First-principles data

With DD-PBE0 on HSE06 geometries, we obtain for a zinc–hafnium defect pair (Zn_{Al}–Hf_{Al}) in wurtzite AlN (charge +1, spin 1/2, about Cs symmetry, nucleus: Hf with 5 N at 2.02 to 2.94 Å, part of the defect, 4.98 Å from the atom with the most spin) (remark: the isotropic part lacks core polarization) a ¹⁷⁷Hf isotropic hyperfine parameter a_iso of 10.1 MHz and an axial part (A∥ − A_iso)/2 of the ¹⁷⁷Hf hyperfine tensor of 1.00 MHz.
With HISS, we obtain for O_i in a-InGaZnO4 (quench rate 3 K/ps) (at a site where it rests at charge 0 as a peroxide ion, with O bonded to Zn at 2.08 Å, Ga at 2.20 Å, Zn at 2.21 Å, and O bonded to Ga at 1.93 Å, In at 2.20 Å, Fermi level at the conduction band minimum, against ½O2) (remark: a learned potential made the glass; not checked against measurements, and a related check on crystals missed; one site in one model; includes a lasting rearrangement of the glass) an E_form, charge state -2 of -2.24 eV.
Calculations on an O atom (bonded to 1 In and 2 Ga; 1.72 Å from the defect) at interstitial H (charge +1; as a hydroxyl; nearest metals Ga at 2.3 Å, Zn at 2.3 Å, Ga at 2.4 Å, Ga at 2.5 Å and In at 2.8 Å) in amorphous phase of In-Ga-Zn-O with 1:4:1 cation stoichiometry with HSE06 on r2SCAN geometries (remark: such values missed their lab check; a learned potential made the glass) yield a ¹⁷O QCC (C_Q) of 5.00 MHz.
Calculations on an In atom (bonded to 6 O at 2.16 to 2.27 Å) in amorphous oxide of In and Zn in the atomic ratio 1:2 (defect-free, quenched sample 3) with r2SCAN with semicore states (remark: such values missed their lab check, which had only other elements; a learned potential made the glass) yield a QCC C_Q for In-115 of 120 MHz.
Calculations on the gas-phase addition WOF4 + SiH3N(CH3)2 → W(N(CH3)2)(SiH3O)F4 with ωB97X-V yield a Hirshfeld charge on W in the product of 0.88 e and a Hirshfeld charge on Si in the product of 0.42 e.
Calculations on a nickel–aluminum defect pair (Ni_{i}–Al_{Si}) in diamond cubic Si (net spin 1 μB at charge 0 and 0 μB at charge -1) with HISS (remark: such barriers missed their lab check, and real ones can be far lower) yield a classical barrier for electron capture at charge state 0 (configuration-coordinate diagram) of 0.21 eV, a Marcus barrier for electron capture in charge state 0 of 0.16 eV and a Marcus barrier for hole capture in charge state -1 of 1.41 eV.
Calculations on O at the Σ9 (114)[1-10] symmetric tilt grain boundary in bcc W (interstitial, 1.17 solute atoms per nm²) with PBEsol + Landauer transport (remark: the same calculation in r2SCAN missed its lab check on pure metals' clean boundaries; may not be converged) yield a solute-induced increase in specific grain boundary resistance of 0.060 fΩ m², a RA product of 1.28 fΩ m², a mean probability of electron backscattering at the interface of 55.0 % and a ballistic Landauer conductance per unit area of 0.4291 ×10¹⁵ S/m².
With RPBE//rev-vdW-DF2, we obtain for the surface reaction Co(TMEDA)Cl2(ads) + AlCl3(ads) → Co(TMEDA)Cl(ads) + AlCl4(ads) on CoAl(110) with Al/Co termination (tmeda: tetramethylethylenediamine) (remark: may include the slab's own magnetism; the program warned about an electronic state; a lower minimum lies just before the saddle; only an estimate, as no saddle converged; further bonds break past the saddle) an activation barrier with respect to the separately adsorbed reactants of 0.89 eV.
Calculations on an In dangling bond (backed by two P and one O) with Ge in place of the In near the interface of Al2O3 on In-terminated InP(001) (0.4 Å into the InP from interface 1, the upper cation-terminated (001) face of InP against Al2O3) with DFT (r2SCAN) (remark: one site in one model; includes a wider rearrangement of the stack; not checked against measurements) yield a passivation reaction energy (negative if exothermic) exchanging atoms with Ge and tetragonal In (Fermi level at mid-gap of InP) of 0.78 eV.
With HSE06 on r2SCAN geometries, we obtain for an O atom (bonded to 1 In and 4 Zn; 3.03 Å from the defect) at an O vacancy (charge 0; the missing O was bonded to 1 In and 3 Zn; nearest metals Zn at 1.5 Å, Zn at 2.0 Å, Zn at 2.4 Å, In at 2.5 Å and Zn at 3.1 Å) in amorphous oxide of In and Zn in the atomic ratio 1:5 (remark: such values missed their lab check; a learned potential made the glass) a ¹⁷O QCC (C_Q) of -4.24 MHz.
With transition-state theory with Eckart tunneling on r2SCAN-D4//ωB97X-D3(BJ), we obtain for the gas-phase ligand exchange HfCl4 + SiF4 → HfCl3F + SiClF3 (remark: not checked against measurements; part of the path wasn't followed, so the barrier may be higher) a log₁₀[k_∞(100 °C)/(cm³ molec⁻¹ s⁻¹)] of -22.9, a log₁₀[k_∞(200 °C)/(cm³ molec⁻¹ s⁻¹)] of -21.0, a log₁₀[k_∞(300 °C)/(cm³ molec⁻¹ s⁻¹)] of -19.7 and a log₁₀[k_∞(400 °C)/(cm³ molec⁻¹ s⁻¹)] of -18.8.
Calculations on the reaction Ir(C2H4)2(acac)* → Ir(C2H4)2* + acac* on Ir(111) precovered with 5.6 NH per nm² (1.61 nm² cell, acac: acetylacetonate) with rev-vdW-DF2 (remark: the layer has a lower arrangement that the search missed; the search may have missed a lower arrangement of the layer) yield a transition-state Ir–O bond length for the bond being broken of 2.71 Å, a modulus of the imaginary harmonic frequency of the transition structure on a rigid slab of 49 1/cm, a net Bader charge on the adsorbate in the activated complex of -0.47 e and a zero-point vibrational energy correction to the forward reaction barrier of -0.06 eV.
Calculations on an In atom (neighbours O at 2.10, 2.12, 2.20 and 2.22 Å; H at 1.83 Å; nearest metal In at 3.04 Å; 1.83 Å from the defect) at an O vacancy with one H 2.5 Å away (charge -1; as H on metal; the missing O was bonded to 3 In and 1 Zn; the metals nearest to the vacant site are In at 1.6 Å, In at 1.8 Å, Zn at 2.7 Å, In at 2.7 Å and In at 3.3 Å) in amorphous phase of In-Ga-Zn-O with 5:1:3 cation stoichiometry with DFT (r2SCAN) (remark: not checked against measurements; a learned potential made the glass; metals trap two of the electrons, and in HSE06 such forms are almost never as stable as charge +1; without the cell's charged background, about 0.2 eV higher per unit of positive charge; with the core hole its sign may differ) yield a ΔE_B(In 1s, initial state) with respect to the pristine-film In average of -0.23 eV and an In 1s binding energy shift in the initial-state approximation, relative to the same atom without the defect of -0.43 eV.
With hybrid DFT (HSE06), we obtain for an O monovacancy next to 2 La substituted for 2 Hf near the interface of amorphous InGaZnO4 capped with amorphous HfO2 (5.7 Å into the amorphous HfO2 from interface 1) (remark: one site in one model) a total spin magnetisation in charge state +2 of 0.00 μB.
With DFT (r2SCAN), we obtain for an O atom (bonded to 3 In and 1 Zn; 3.00 Å from the defect) at an O vacancy with one H 2.6 Å away (charge -1; as H on metal; the missing O was bonded to 3 In and 1 Zn; the metals nearest to the vacant site are In at 1.8 Å, Zn at 2.3 Å, In at 2.3 Å, In at 2.6 Å and Zn at 2.8 Å) in amorphous phase of In-Ga-Zn-O with 2:1:3 cation stoichiometry (remark: such values missed their lab check; a learned potential made the glass; it may ionize in a larger cell; metals trap two of the electrons, and in HSE06 such forms are almost never as stable as charge +1) a ¹⁷O QCC (C_Q) of -2.71 MHz and an EFG asymmetry parameter η of 0.50.
With ωB97X-D3(BJ), we obtain for the gas-phase abstraction Ru(Me-amd)2(CO)2 + CH3 → Ru(CH3NC(CH3)NCH2)(Me-amd)(CO)2 + CH4 (Me-amd: N,N'-dimethylacetamidinate) a ΔS_rxn at 298 K and 1 bar of -16.0 J/(mol K) and a vibrational zero-point term in Δ_rH of 5.3 kJ/mol.
Calculations on the gas-phase oxidative addition CuCp + CH3OH → CuH(CH3O)Cp with PW6B95-D3(BJ)//ωB97X-D3(BJ) (remark: the same calculation in ωB97M-V missed its lab check on transition metals' reaction enthalpies; a species has a lower, rearranged form) yield a H(products) − H(reactants) at 298 K of 69.9 kJ/mol.
With DD-r2SCAN, we obtain for Os on Ti's site in tetragonal SrTiO3 (I4/mcm) (net spin 2 μB at charge +2 and 3 μB at charge +1) (remark: depends on the cell's size; may include a distortion of the host itself) a ΔQ (+2/+1) of 1.47 amu^½ Å and a largest single-atom relaxation between charge states +2 and +1 of 0.07 Å.
Calculations on O migration by the interstitial mechanism in NbN (P-6m2) (at the highest saddle for diffusion along [001], O next to 3 N and 6 Nb) with DFT (r2SCAN) yield a Bader charge on O of -1.24 e and a QTAIM atomic basin volume of O of 7.5 Å^3.
Calculations on the reaction MoO2Cl2* → MoOCl2* + O* on Mo(110) precovered with 3.6 C2H5 per nm² (1.12 nm² cell) with harmonic transition-state theory on rev-vdW-DF2 (remark: this method missed its lab check on clean surfaces' barriers; the layer rearranges into a higher form than its reference, and a lower one may exist; may be too fast, as any rise to the separated fragments isn't counted) yield a log10 of the reactive sticking probability at 300 °C, assuming no blocking by the layer of 0.0.
With optB88-vdW on rev-vdW-DF2 geometries, we obtain for an ordered monolayer of the phosphonic acid C18H39O3P (R-PO(OH)2 → RPO3H* + ½ H2, R = octadecyl) on bare RuAl(110) (3.99 molecules per nm², 1 per cell) (remark: this kind of calculation missed its lab check; r2SCAN+rVV10's magnetism here may be an artefact; such changes were mostly too negative; noisy by about 0.05 eV) a work function change upon coating of -1.19 eV.
With harmonic transition-state theory on RPBE//rev-vdW-DF2, we obtain for the decomposition of HCHO* to CH2* + O* over Ru(0001) in the presence of coadsorbed cyclopentadienyl (Cp) at 1.9 nm⁻² (1.59 nm² cell) a log10 of the forward rate constant in s⁻¹ at 200 °C of 3.9, a log10 of the forward rate constant in s⁻¹ at 300 °C of 5.5, a log10 of the forward rate constant in s⁻¹ at 400 °C of 6.7 and a log10 of the reverse rate constant in s⁻¹ at 300 °C, per site at unit coverages of -2.0.
Calculations on Al on Ti's site next to Y on Ti's site in anatase TiO2 (I41/amd) (charge -1, spin 1/2, about Cs symmetry, nucleus: O with 3 Ti at 1.92 to 2.00 Å, 2.69 Å from the atom with the most spin, mean of 2 alike) with hybrid DFT (HSE06) (remark: this charge is never the stable one) yield a ¹⁷O A_iso of -8.89 MHz, an electron–nuclear dipolar coupling constant T for ¹⁷O (A∥ = A_iso + 2T) of -5.79 MHz, a N↑ − N↓ in the atom's Voronoi cell of 0.032 electrons, a site-projected net spin of s character (PAW sphere) of 0.001 electrons and an atomic p spin population ρ_p (PAW sphere) of 0.029 electrons.
Calculations on Y_Ti at the 90° head-to-tail (101) DW in tetragonal PbTiO3 (charge -1, defect at (0.5, 0.5, 0.5) of the non-polar parent's cell, one defect per 89 Å² of wall) with HSE06 on r2SCAN+rVV10 geometries (remark: not checked against measurements; the periodic cell distorts the wall's potential step; uncorrected for its images' field, which can attract the wall) yield an E_b to the domain wall (positive if attractive) of 0.176 eV and a defect energy offset between the two domains, magnitude of 0.004 eV.
With r2SCAN ΔSCF, we obtain for a silicon–hafnium defect pair (Si_{Zr}–Hf_{Zr}) in monoclinic ZrO2 (charge 0, atom: Si with 4 O at 1.64 to 1.71 Å, part of the defect) (remark: such values missed their lab check; the frozen core may make Si's shifts 10 to 20% too large) a Si 2p XPS chemical shift vs. Si on the Zr site (q = 0) of 0.03 eV, an initial-state component of the Si 2p XPS chemical shift, referenced to silicon substituting for zirconium in the 0 charge state of 0.03 eV and a final-state contribution to the Si 2p core-level shift relative to Si on the Zr site in charge state 0 of 0.00 eV.
With ωB97M-V/SMD//B3LYP-D4, we obtain for the first transition state in the aqueous oxidation of the Si-H bond of SiH3-H by H2O2 with NH3 (3 further explicit waters, etchant at 1 mol/L, its parts already together, multistep oxidation; at this point: Si-O forms) a Wiberg bond order between the central Si and the leaving H of 0.93, an IAO atomic charge at the Si centre of 0.61 e, a leaving-hydrogen IAO charge of -0.17 e and a Wiberg bond index of the forming Si–O bond of 0.16.
With r2SCAN on HSE06 geometries, we obtain for an yttrium–lanthanum defect pair (Y_{Hf}–La_{Hf}) in polar orthorhombic HfO2 (Pca2_1) (charge -1, spin 1/2, about C1 symmetry, nucleus: La with 8 O at 2.29 to 3.08 Å, part of the defect, 2.29 Å from the atom with the most spin) (remark: this charge is never the stable one; the electron may be partly the host's own; the isotropic part lacks core polarization) an isotropic HFCC for lanthanum-139 of 157 MHz and a ¹³⁹La dipolar hyperfine term A_dip (A∥ = A_iso + 2A_dip) of 57.7 MHz.
Calculations on selenium at the oxygen position (Se_{O}) in rutile SnO2 (P4_2/mnm) (neutral, Se relaxed off the site) with hybrid DFT (HSE06) yield a distance r(Se–Sn) to the nearest Sn (counting atoms neighbouring Se or its initial position) of 2.38 Å, a longitudinal spring constant between selenium and its nearest tin atom among the neighbors of its relaxed and initial positions of 15.3 eV/Å², a selenium–tin separation (2nd–3rd closest Sn atoms neighbouring Se or its initial position) of 2.42 Å, a Se–Sn stretching force constant for the 2nd to 3rd nearest Sn atoms among the neighbors of Se and of its initial site of 13.3 eV/Å², a distance r(Se–O) to the nearest O (counting atoms neighbouring Se or its initial position) of 2.89 Å and a longitudinal spring constant between selenium and its nearest oxygen atom among the neighbors of its relaxed and initial positions of 3.5 eV/Å².
Calculations on a vacancy–phosphorus defect pair (V_{Si}–P_{Si}) in 4H-SiC (P6_3mc) (on the hexagonal site of Si and the quasi-cubic site of Si, net spin 2 μB at charge +1 and 3 μB at charge 0, in a metastable form at charge +1) with hybrid DFT (HSE06) (remark: the same atoms are lower as another defect; may be a broken-symmetry spin state; the spin is unsure; such values missed their lab check) yield a FWHM at 0 K of the luminescence from electron capture by a centre of charge +1 of 0.32 eV and an emission linewidth at 0 K for hole capture by the 0 charge state of 0.34 eV.
With DFT (r2SCAN), we obtain for the (10-10) face of AlTi2N (P6_3/mmc) (MAX-phase structure, 15.5 Å slab, relaxed in the 1×1 cell, a corrugated cut whose sides interlock by 0.86 Å, with Al outermost on both sides, for the N atom 1.43 Å below the outermost atom) an out-of-plane displacement Δz from the bulk site (positive outward) of 0.07 Å, an in-plane displacement from the bulk position of 0.07 Å, a Bader charge of -1.79 e and a d_min(N-Ti) of 2.031 Å.
Calculations on copper at the aluminum position (Cu_{Al}) in alpha-Al2O3 (net spin 2 μB at charge 0 and 1 μB at charge -1) with DD-r2SCAN + one-dimensional multiphonon theory with HSE06 coupling (remark: other routes probably dominate; such values missed their lab check badly, and real capture can be far faster) yield a σ_p(T = 300 K) for direct multiphonon capture of a hole at a defect of charge -1 of 2e-23 cm².
Calculations on cleavage along the (0001) plane of Mg (P6_3/mmc) (cut between atomic planes 2.57 Å apart) with r2SCAN+rVV10 on r2SCAN geometries (remark: not checked against measurements) yield an ideal work of separation to form two surfaces relaxed with (1×1) periodicity of 1.382 J/m2, a rigid W_sep (both faces together, unrelaxed) of 1.385 J/m2 and a σ_max of the rigid traction–separation curve (estimated at the r²SCAN peak position) of 7.95 GPa.